Calculated properties

Within r2SCAN, Cl on the S site (ClS) in a sheet of TiHfS2Se2 (1 in 12) is found to have a work function Φ of 5.31 eV.

Within PBE+D3(BJ), an ultrathin sheet of orthorhombic TNSe (1 layer) is found to have a work function Φ of 4.91 eV.